otherwise clean (11-20)-oriented InN surface, reaction H2(g) + CH3* → H* + CH4(g) (exchange with a surface group; the molecule's H atom bonds to the surface group's C atom, and the rest of the molecule stays on the surface) at a surface In atom, H adsorbed on a neighbouring N atom, 1.40 nm² slab cell by r2SCAN+rVV10 → Bader charge on the reacting In atom in the transition state 1.54 e, Bader charge on the reacting C atom in the transition state -0.43 e
bare InP(110), reaction TiCl4 → TiCl3* + Cl* (dissociative adsorption), 1.47 nm² cell by r2SCAN+rVV10 → Bader charge on the reacting In atom in the transition state 1.11 e, Bader charge on the reacting P atom in the transition state -1.04 e, Bader charge on the reacting Ti atom in the transition state 1.91 e, Bader charge on the reacting Cl atom in the transition state -0.64 e